Calculated properties

At the LAK on r2SCAN geometries level, an O atom (bonded to 1 In and 2 Ga at 1.81 to 2.13 Å) in amorphous InGaZnO$_{4}$ with a low mass density of 4.75 g cm⁻³ (defect-free, quenched sample 7) (remark: such values missed their lab check; a learned potential made the glass) shows an oxygen-17 quadrupolar coupling C_Q of 4.36 MHz.